First-principles data

* Y2CoNi3Ga4 in P-4m2, neutral vacancy on the Ni sublattice (4-fold site), pure-element reservoirs, 30-atom supercell: HSE06 (remark: doubtful: it includes the strain energy of another functional's geometry) defect formation energy 1.10 eV